Si on Hf's site next to interstitial H in HfO2 (Pca21) (charge -1, C1 symmetry, local vibrational mode: the highest of 6, mainly a stretch of Si-H) was studied in DFT (r2SCAN), where its v = 0 → 1 transition wavenumber in this mode's one-dimensional anharmonic potential equals 2683 cm^-1, its ν_anh(0→2) equals 5307 cm^-1, its anharmonic fundamental frequency with H replaced by D equals 1941 cm^-1, its anharmonic H/D frequency ratio equals 1.382 and its relative frequency shift due to anharmonicity Δν_anh/ν_harm equals -2.2 %.